Simulation summary

1. Li₂CoSnS₄ (Pc, monoclinic): r²SCAN and PBEsol+U largest shear thickness coupling k2 1.6 %, largest clamped film e31f 0.21 C/m², largest harvesting figure 0.61 GPa